According to DFT (r2SCAN), a Sb substitutional on As (SbAs) in cubic Rh<sub>2</sub>As [Fm-3m] (25% Sb-doped) has a density of states within about 0.4 eV of the Fermi energy of 0.390 states/eV per atom.
According to SCAN, a neutral Mg-on-Pd antisite defect (MgPd) in B2 MgPd (32 atoms per supercell) has a density of states within about 0.4 eV of the Fermi energy of 0.350 states/eV per atom.
At the DFT (PBEsol) level, orthorhombic ZrTiSi<sub>2</sub> [Pmn2<sub>1</sub>] shows a density of states within about 0.4 eV of the Fermi energy of 0.368 states/eV per atom.
According to DFT (LDA), As substituting for P in GaInP2 [C2/m] (1 in 18) has a density of states within about 0.4 eV of the Fermi energy of 0.475 states/eV per atom.